Computed values

nickel tantalate (P321, No. 150), at 600 K by r²SCAN+U → percentage ratio of third-order to harmonic forces under classical thermal sampling 21, percentage contribution of four-phonon processes to the scattering of heat-carrying phonons 9, tunnelling contribution as a percentage of thermal conductivity 22